formula, space group, case, functional, shortest N-Mo distance [Å]
cubic Mo, "Im-3m, no. 229", "substitutional-interstitial Cu-N pair (Cu on the Mo site), separated by 3.52 Å, 2 host atoms adjacent to both, 6 Mo around N, 108-site supercell", r2SCAN meta-GGA, 1.94